Calculated properties

| Crystal | Case | Method | Remark | E_sol vs. TiO2 (rutile, consumed) and HfO2 (monoclinic, released) [eV per Ti] |
|---|---|---|---|---|
| unsupported 6-cation-layer (001) slab cleaved from ferroelectric o-HfO2 (Pca21) | polar axis c, 1×2 cell, with 2 × (OH⁻ added on the positive face and H⁺ added on the negative face), doped with 1 Ti for Hf per 52 Å² cell, dopants in the outermost cation layer at the polarization's negative face | r²SCAN on r²SCAN+rVV10 geometries | not checked against measurements | -0.399 |